## free-standing (100) slab of tetragonal (P42/nmc) Hf0.5Zr0.5O2 with 8 cation layers, indexed on a 3.6 × 3.6 × 5.2 Å cell, Hf and Zr in alternate planes, in-plane lattice relaxed, with areas as cut, bare
r²SCAN+rVV10 results
remark: not checked against measurements; the film left that phase as it relaxed, and what it became depends on the search
mean QTAIM charge of the cations in cation plane 1 from the surface (top and bottom averaged): 2.62 e
mean QTAIM charge of the cations in cation plane 2 from the surface (top and bottom averaged): 2.63 e
mean QTAIM charge of the cations in cation plane 3 from the surface (top and bottom averaged): 2.64 e
mean QTAIM charge of the cations in cation plane 4 from the surface (top and bottom averaged): 2.65 e

## amorphous oxide with a metal composition of In:Ga:Zn = 4:2:3, Zn atom (bonded to 4 O at 1.93 to 2.00 Å) (the higher in coupling of 2 such), defect-free quenched configuration #3
LAK on r²SCAN geometries results
remark: such values missed their lab check; a learned potential made the glass
⁶⁷Zn quadrupole coupling C_Q (eQV_zz/h): 13.2 MHz

## the gas-phase dissociative ionization e⁻ + AlF2(NH2) → AlF2⁺ + NH2 + 2 e⁻
ωB97M-V//ωB97X-D3(BJ) results
remark: not checked against measurements
E_th (thermochemical, 0 K): 13.24 eV

## GaAs [No. 216], ordered alloy with phosphorus at a site fraction x = 1/4 on the arsenic sublattice, P-43m Ga4As3P cell, zero net charge, [111] tensile loading, transverse and shear stresses relaxed
r2SCAN results
true axial stress σ_t under 1% tensile strain: 1.49 GPa
true axial stress σ_t under 2.5% tensile strain: 3.62 GPa
true axial stress σ_t under 5% tensile strain: 6.85 GPa
true axial stress σ_t under 7.5% tensile strain: 9.62 GPa
true axial stress σ_t under 10% tensile strain: 11.8 GPa
true axial stress σ_t under 12.5% tensile strain: 13.3 GPa

## CH4 adsorbed on CH3-terminated Si(111), with one CH3 on each top Si atom, adsorbed as the whole molecule, 0.87 per square nanometre
RPBE-D3//r²SCAN+rVV10 results
remark: not checked against measurements
adsorption energy (negative if bound): -0.11 eV

## zinc-blende SiGe [No. 216], C(i), an ordered alloy, charge 0, C2v symmetry, local vibrational mode: the 3rd highest of 3, mostly of atoms other than the defect's C
r2SCAN results
fraction of the mode's kinetic energy on a Si atom 1.79 Å from the defect's C atom (larger fraction of 2 such atoms): 0.44
fraction of the mode's kinetic energy on a Si atom 1.79 Å from the defect's C atom (smaller fraction of 2 such atoms): 0.44
fractional contribution to the mode kinetic energy from a Ge neighbour 1.84 Å away from the C of the defect: 0.07

## fluorine-terminated m-HfO2(-111) with a F surface density of 18.3 nm⁻², reaction Hf* + PMe3(g) → Hf(PMe3)* at a top Hf atom (originally bonded to already come out onto the surface, 6.3 Å from its site, and has 6 F), after surface restructuring, in a cell of 1.31 nm²
RPBE//r²SCAN+rVV10 results
remark: not checked against measurements; a state may be metastable; the surface has many rebuilt forms, and lower ones may exist; the surface is metastable, as it has a lower form
reaction energy of the ligand's uptake: -0.34 eV

## initially bare MgO(100) after substitution of 5.7 O per nm², each by 2 Cl, reaction O(surface) + Cl2(g) → 2 Cl(surface) + 1/2 O2(g), simulation cell with a 1.41 nm² cross-section parallel to the surface
RPBE//r²SCAN+rVV10 results
remark: not checked against measurements; a rebuilt layer, which a real surface needn't reach
coverage-averaged reaction energy, 0 → this coverage: -0.07 eV

## (101) face of alpha-cristobalite SiO2 carrying 4.9 hydroxyls per square nanometre as single silanols, C atom (in C12H34N4Zr; bonded to 2 H, N and C; one of 4 alike) of reacted Zr(NEtMe)4 (turned into C12H34N4Zr (with H2 from the slab, on O)), areal coverage of 0.61 per square nanometer
PBEsol ΔSCF on r²SCAN+rVV10 geometries results
remark: not checked against measurements; other products may be lower
core-level C 1s binding-energy shift (relative to C bonded to 2 H, N and C in gaseous Zr(NEtMe)4): 0.95 eV

## gas-phase ion-pair dissociation e⁻ + NbF3 → NbF2⁺ + F⁻ + e⁻
PBE0-D3(BJ)//ωB97X-D3(BJ) results
remark: not checked against measurements; a ground state's spin is unsure
E_th (thermochemical, 0 K): 10.47 eV

## cuprite Cu2O, B(O), under the most favourable growth conditions for the dopant, Δμ_B = -4.19 eV and Δμ_O = -1.57 eV relative to the elemental phases
r²SCAN with HSE06 band edges results
remark: not checked against measurements
defect formation energy of the +1 charge state for E_F at the valence band edge: 4.84 eV
defect formation energy of the 0 charge state for E_F at the valence band edge: 5.84 eV
defect formation energy of the -1 charge state for E_F at the valence band edge: 7.22 eV
defect formation energy of the -2 charge state for E_F at the valence band edge: 10.03 eV
defect formation energy E^f for a mid-gap Fermi level: 5.84 eV

## reaction RuCp2* → Ru(Cp)* + (Cp)* on Ru(0001) precovered with 10.1 O per nm², 1.59 nm² of surface per periodic cell
rev-vdW-DF2 results
remark: DFT didn't follow the whole path
Ru-C bond length in the transition state (breaking bond): 3.06 angstrom
magnitude of the TS imaginary frequency with the slab atoms held fixed: 73 cm-1
total net Bader charge of the adsorbed species in the TS geometry: 1.06 e
ΔE_ZPE‡ for the forward reaction: -0.09 eV

## wurtzite GaN with Zn on 25% of the cation sites and Si on 25% of the cation sites, stress-free, one quasi-random Ga24Zn12Si12N48 cell, uniform polarization reversal through the layered hexagonal structure
PBEsol results
remark: not checked against measurements
ferroelectric switching barrier: 458.0 meV per formula unit
E_reversed − E_initial (dopants fixed in place): 10.2 meV per formula unit
switched charge density along c divided by two (P_s): 138.4 μC/cm²

## the aqueous cleavage of the Si-O bond of SiF3-OAs(OH)2 (a cluster model of arsenic-doped oxide) by water (helped by H3PO4), 3 further explicit waters, etchant at 1 mol/L, associative path
ωB97M-V/SMD//B3LYP-D4 results
remark: this method missed its lab check
ΔE_elec of the adduct intermediate Int3 vs. separated reactants: -41.1 kJ mol⁻¹
electronic energy change from the isolated reactants to the fourth TS (cleavage of the silicon–oxygen bond): -35.0 kJ mol⁻¹
ΔE_el(separated reactants → product complex): -40.7 kJ mol⁻¹

## In dangling bond (backed by two As and one O) with added OH near the interface of HfO2 on In-terminated InAs(001), 0.2 Å into InAs from interface 1 (cation-terminated top (001) face of InAs, in contact with HfO2)
r2SCAN results
remark: one site in one model; the site was built around H, so may be tight; a lower structure may be missing; the passivant also bonds to other atoms; a nearby site is lower; a lower state of another sort isn't counted; not checked against measurements
free-radical OH binding energy (positive for binding), total charge 0 unchanged: 4.02 eV
binding energy (positive if bound) relative to a free OH radical (Fermi level at the VBM of InAs): 3.29 eV
binding energy (positive if bound) relative to a free OH radical (Fermi level at mid-gap of InAs): 3.29 eV
binding energy (positive if bound) relative to a free OH radical (Fermi level at the CBM of InAs): 3.29 eV

## dissociation of adsorbed CCC to adsorbed C2 and C on the Al termination of γ-TiAl(110)
rev-vdW-DF2 results
remark: this method missed its lab check; the surface itself rearranges; a much lower path may exist
intrinsic activation energy of the surface step, from the adsorbed reactant: 1.57 eV

## bare W(110), HfCl4 adsorbed on a full inhibitor layer of benzaldehyde (bound by benzaldehyde → C7H5O* + ½ H2; 2.0 per nm²), 1.48 nm² cell
r²SCAN+rVV10 results
remark: not checked against measurements; the inhibitors move aside, over an unknown barrier
non-dissociative adsorption energy (negative if bound): -1.62 eV

## single Cu adatom on Mo(110) with Pt in a quarter of its top layer
RPBE results
remark: the same calculation in r2SCAN+rVV10 missed its lab check on metal adatoms; the added element's arrangement is assumed
adatom adsorption energy E_ads (gas-phase atom as zero, negative if bound): -2.899 eV

## isolated neutral Mo–Sn atom pair, lowest-lying state found, measured from the free-atom dissociation limit
scalar-relativistic r²SCAN results
remark: not checked against measurements
energy relative to the separated atoms at R = 2.4 Å: -1.184 eV

## wurtzite Al0.67Sc0.33N with Ca on 2.08% of the cation sites and Hf on 2.08% of the cation sites, stress-free, one quasi-random Al30Sc16HfCaN48 cell
r²SCAN+rVV10 results
Hf effective coordination number: 4.2
mean bond length around Hf: 2.073 angstrom
N effective coordination number: 3.7
mean bond length around N: 1.954 angstrom

## the reaction cyclo[C(CH2CH3)(O)CHCHCHCH]* → CH3CH2C(O)CHCHCHCH* on Rh(111)
rev-vdW-DF2 results
remark: this method missed its lab check
intrinsic activation energy of the surface step, from the adsorbed reactant: 0.63 eV

## amorphous WO3 with an OH density of 4.1 nm⁻², as a model of native W oxide, MoF6 adsorbed, lateral cell area 1.46 nm², under 10 Pa of gas
transition-state theory on ωB97M-V//r²SCAN+rVV10 results
remark: not checked against measurements; one patch of a glass that a learned potential made
lg θ_eq for molecular adsorption at 250 °C, with no reactions considered: -7.3

## added Au atom in a-Ni50Zr50, relaxed from the largest voids, site-averaged
r2SCAN results
remark: not checked against measurements; a learned potential made the glass; other atoms move most in some hops
solution energy at the saddle point of the lowest-barrier hop, relative to bulk Au: 0.56 eV

## cubic diamond (C), Ti(i)
r²SCAN with HSE06 band edges results
remark: a lower state may be missing
most positive stable charge: 2 e
lowest stable charge state: -2 e